Simulation summary

PtAuO<sub>2</sub> (space group P2/m) by DFT-PBEsol -> electronic density of states near the Fermi level (within about 0.2 eV) 0.418 states/eV per atom
Ti<sub>2</sub>Cu<sub>7</sub> (space group C2/m) by DFT-r2SCAN -> electronic density of states near the Fermi level (within about 0.2 eV) 0.662 states/eV per atom